We ran r²SCAN on Bi on Hf's site in monoclinic HfO2 (space group P21/c) (charge -1, atom: O with 3 Hf at 2.11 to 2.20 Å and 1 Bi at 2.43 Å, 2.4 Å from the defect) and found that its QTAIM atomic charge of O in the ground state is -1.34 e and its change in O Bader charge relative to the perfect crystal is 0.01 e. When a surface O atom (bonded to Si, and to Al of the adsorbate; 0.9 Å below the adsorbate-free surface's top heavy atom) beside reacted AlEt3 (split into C4H10Al (on O) and C2H5 (on Si)) on dried amorphous SiO2, with strained, exposed Si and 1.4 free OH per nm² (coverage 0.69 per nm²) is calculated with r2SCAN on r2SCAN+rVV10 geometries (remark: one small patch, and a learned potential made the glass; the surface is metastable, as it has a lower form; other products may be lower), the atoms-in-molecules (AIM) charge on O in the ground state is -1.62 e and the Bader atomic charge q(O) in the core-hole final state, hole charge counted is -0.90 e. We ran r2SCAN on r2SCAN+rVV10 geometries on a surface O atom (bonded to H and Al, and to Si of the adsorbate; 0.3 Å below the adsorbate-free surface's top heavy atom) beside intact adsorbed SiH2 on amorphous Al2O3 with 7.2 OH per nm² (coverage 0.90 per nm²) (remark: one small patch, and a learned potential made the glass; the surface is metastable, as it has a lower form; at best metastable, as a reacted form is lower; a bond of the surface opens) and found that its atoms-in-molecules (AIM) charge on O in the ground state is -1.50 e and its Bader atomic charge q(O) in the core-hole final state, hole charge counted is -1.05 e.